Simulation summary

| Formula | Case | Theory | Remark | Ga 2p3/2 binding energy (referenced to the vacuum level of the adsorbate-free surface, calibrated to one measured line) [eV] |
|---|---|---|---|---|
| a-InGaZnO4 with OH coverage of 6.9 nm⁻² | surface Ga atom (bonded to H and 3 O; 1.0 Å below the adsorbate-free surface's top heavy atom) beside reacted SiH(NMe2)3 (split into C6H18N3Si (on O) and H (on Ga)), coverage = 0.86/nm2 | PBEsol ΔSCF on r²SCAN+rVV10 geometries | its lab check passed, but had no case like this; one small patch, and a learned potential made the glass; the surface is metastable, as it has a lower form; its calibration, in a metal, may not carry over; other products may be lower | 1121.76 |